With harmonic transition-state theory on RPBE//rev-vdW-DF2, we obtain for the dissociation of adsorbed Nb(CH3)3Cl2 into adsorbed Nb(CH3)2Cl2 and CH3 on Si-terminated NbSi2(10-12) with 5.2 preadsorbed I atoms per nm² (A = 1.53 nm²) (remark: the layer rearranges into a higher form than its reference, and a lower one may exist; may be too fast, as any rise to the separated fragments isn't counted; the reactant is unbound in this method, so this means little) a decadic logarithm of the forward rate coefficient in s⁻¹ at 200 °C of -35.8, a decadic logarithm of the forward rate coefficient in s⁻¹ at 300 °C of -28.1 and a decadic logarithm of the forward rate coefficient in s⁻¹ at 400 °C of -22.8.
With optB88-vdW//rev-vdW-DF2, we obtain for the reaction Rh(acac)3* → Rh(CH3C(O)CHC(CH2)O)(acac)2* + H* on Rh(211) precovered with 11.2 B per nm² (1.78 nm² cell, acac: acetylacetonate) (remark: the same calculation in rev-vdW-DF2 missed its lab check on clean surfaces' barriers) an E_TS relative to the gas-phase reactant of -1.89 eV and a transition-state destabilisation relative to the clean surface, both energies referenced to the gas (positive = less stable) of 0.47 eV.